Simulation summary

Cs2 Mo3 Ni2 O12 (space group P213) / r2SCAN+U / density: 4.58 g/cm³ / energy above competing phases: -12 meV/atom
B1 Pb3 Th5 (space group P63/mcm) / DFT-r2SCAN / density: 11.38 g/cm³ / energy above competing phases: -23 meV/atom / cohesive energy: 5.42 eV/atom / states at Fermi level: 0.78 per eV per atom
CaAl2Se4 (space group Cccm) / r2SCAN+rVV10 / density: 3.90 g/cm³ / energy above competing phases: 6 meV/atom / cohesive energy: 4.32 eV/atom
ordered Ga0.5Al0.5O (space group R-3m) / DFT-r2SCAN / density: 5.19 g/cm³ / energy above competing phases: 97 meV/atom / cohesive energy: 5.44 eV/atom / states at Fermi level: 0.01 per eV per atom
Cd3 Ge1 Li2 S2 Se1 Te3 (space group P1) / r2SCAN+rVV10 / density: 4.95 g/cm³ / cohesive energy: 3.02 eV/atom
Mo1 O5 P1 (space group Cc) / r2SCAN+U / density: 3.96 g/cm³ / energy above competing phases: 6 meV/atom [observed: Mo1 O5 P1 (P4/n): density 4.06 g/cm³ (single crystal, directly measured density)]
As2 Hg1 (space group P-3m1) / HSE06+D3 / density: 8.05 g/cm³ / energy above competing phases: 85 meV/atom
4H-GaP / DFT-r2SCAN / density: 4.13 g/cm³ / energy above competing phases: -454 meV/atom / cohesive energy: 3.63 eV/atom [observed: GaP (F-43m): cohesive energy 167 kcal/mol (atomization energy per formula unit); GaP (cubic, F-43m): density 4.1 g/cm³ (293 K)]
Mg4RhPd (space group F-43m) / DFT-r2SCAN / density: 4.77 g/cm³ / energy above competing phases: 9 meV/atom / cohesive energy: 3.20 eV/atom / states at Fermi level: 0.26 per eV per atom
In3 S4 (space group C2/m) / DFT-r2SCAN / density: 4.92 g/cm³ / energy above competing phases: 48 meV/atom / cohesive energy: 3.40 eV/atom / states at Fermi level: 0.17 per eV per atom
Al1 Hf1 Pt2 (space group P63/mmc) / DFT-r2SCAN / density: 14.66 g/cm³ / energy above competing phases: -67 meV/atom / cohesive energy: 6.58 eV/atom / states at Fermi level: 0.42 per eV per atom
Mg2Mo3O8 (space group R3m) / DFT-r2SCAN / density: 5.23 g/cm³ / energy above competing phases: 94 meV/atom / cohesive energy: 5.65 eV/atom
W2Si3O12 (space group P213) / DFT-r2SCAN / density: 4.29 g/cm³ / cohesive energy: 6.38 eV/atom
ReN3 (space group Pmmn) / DFT-r2SCAN / density: 8.87 g/cm³ / energy above competing phases: 516 meV/atom / cohesive energy: 4.96 eV/atom / states at Fermi level: 0.32 per eV per atom
Mn1 P5 Si1 (space group P1) / DFT-PBEsol / density: 3.81 g/cm³ / energy above competing phases: 35 meV/atom
Ga2 Ge1 O5 (space group C2/m) / DFT-r2SCAN / density: 5.24 g/cm³ / cohesive energy: 4.93 eV/atom [observed: Ga2 Ge1 O5 (Pnnm): density 4.98 g/cm³]
Ba9La2Ti12O36 (space group Cm) / DFT-r2SCAN / density: 5.82 g/cm³ / energy above competing phases: 22 meV/atom / cohesive energy: 6.56 eV/atom
Ga1 Ge2 Os2 (space group P-4c2) / DFT-r2SCAN / density: 12.70 g/cm³ / energy above competing phases: 137 meV/atom / cohesive energy: 5.35 eV/atom / states at Fermi level: 0.79 per eV per atom
ordered Cd0.5Zn0.5As2 (space group Cc) / DFT-r2SCAN / density: 5.22 g/cm³ / energy above competing phases: 14 meV/atom / cohesive energy: 2.51 eV/atom
Ba1 Cd1 Te2 (space group Pnma) / r2SCAN+rVV10 / density: 5.70 g/cm³ / energy above competing phases: 42 meV/atom / cohesive energy: 3.42 eV/atom
Co1 Fe2 N3 (space group Imm2) / DFT-r2SCAN / density: 5.60 g/cm³ / energy above competing phases: 103 meV/atom / cohesive energy: 4.76 eV/atom / states at Fermi level: 0.38 per eV per atom
O2 V1 (space group I4/m) / r2SCAN+U / density: 3.82 g/cm³ / energy above competing phases: 88 meV/atom / states at Fermi level: 0.09 per eV per atom [observed: O2 V1 (P21/c): density 4.65 g/cm³]
Ba1 Br3 Cl11 W6 (space group P1) / DFT-r2SCAN / density: 4.94 g/cm³ / energy above competing phases: -3 meV/atom / cohesive energy: 4.40 eV/atom
Al1 I3 La2 (space group P21/c) / DFT-r2SCAN / density: 5.10 g/cm³ / energy above competing phases: 39 meV/atom / cohesive energy: 3.91 eV/atom / states at Fermi level: 0.34 per eV per atom
Au3 H1 Pt1 (space group R3m) / DFT-r2SCAN / density: 17.97 g/cm³ / energy above competing phases: 56 meV/atom / states at Fermi level: 0.26 per eV per atom
CaCu4P2 (space group P42/mnm) / DFT-r2SCAN / density: 5.97 g/cm³ / energy above competing phases: -25 meV/atom / cohesive energy: 4.01 eV/atom / states at Fermi level: 0.16 per eV per atom
Ag1 Al1 Mg2 S4 (space group I-42m) / DFT-r2SCAN / density: 2.96 g/cm³ / energy above competing phases: 7 meV/atom / cohesive energy: 3.99 eV/atom
Hf1 Lu2 S5 (space group Cmcm) / DFT-r2SCAN / density: 5.57 g/cm³ / energy above competing phases: 76 meV/atom / cohesive energy: 5.77 eV/atom
Bi2Pt2O7 (space group Fd-3m) / DFT-r2SCAN / density: 10.80 g/cm³ / energy above competing phases: 11 meV/atom / cohesive energy: 4.23 eV/atom
Br1 Mo1 Na1 O6 (space group P21212) / r2SCAN+rVV10 / density: 4.10 g/cm³ / energy above competing phases: 196 meV/atom / cohesive energy: 4.04 eV/atom
Nb3TeBr4Cl3 (space group P3m1) / r2SCAN+rVV10 / density: 4.80 g/cm³ / energy above competing phases: 2 meV/atom / cohesive energy: 4.25 eV/atom
In1 Mn1 (space group P4/mmm) / DFT-r2SCAN / density: 7.71 g/cm³ / energy above competing phases: 18 meV/atom / cohesive energy: 2.84 eV/atom / states at Fermi level: 0.62 per eV per atom